- Ti$_2$Se$_3$ [P2$_1$/m, monoclinic], (0 1 0)-oriented surface, 5.3 Å thick: LDA (remark: doubtful: it includes the strain energy of another functional's geometry) surface energy 0.97 J/m²
- ZrMo$_2$SiC$_4$ [P3m1, trigonal], (11$\bar{2}$0)-oriented surface, 6.8 Å thick: AM05 (remark: doubtful: it includes the strain energy of another functional's geometry) surface energy 2.21 J/m²
- Cs$_2$AuCdO [P2$_1$/m, monoclinic], (0 1 0)-oriented surface, 4.9 Å thick: HSE06 (remark: doubtful: it includes the strain energy of another functional's geometry) surface energy 0.16 J/m²
- NiPt [P3m1, trigonal], (11$\bar{2}$0)-oriented surface, 8.0 Å thick: HSE06 (remark: doubtful: it includes the strain energy of another functional's geometry) surface energy 1.94 J/m²